[HSE12s] Mn2FePtNiPd7 (Cm) (remark: doubtful: it includes the strain energy of another functional's geometry): energy of mixing from Mn2FePtNi8 and Mn2FePtPd8 in the Cm structure = -63.93 meV/atom
[r2SCAN+rVV10] Mn2FePtNi6Pd2 (No. 1) (remark: doubtful: it includes the strain energy of another functional's geometry): energy of mixing from Mn2FePtNi8 and Mn2FePtPd8 in the Cm structure = 33.44 meV/atom